Calculated properties

According to LDA, C15 LaRu2 (Fd-3m) has a La spin magnetic moment ms of 0.00 μB and a Ru spin magnetic moment ms of 0.00 μB.
At the r2SCAN+D4 level, La5Si3 (I4/mcm) shows a La spin magnetic moment ms of 0.35 μB.
At the rVV10 level, dhcp La (P63/mmc) shows a La spin magnetic moment ms of 0.00 μB.
At the vdW-DF3-opt2 level, La5Ge3 (P63/mcm) shows a La spin magnetic moment ms of 0.00 μB.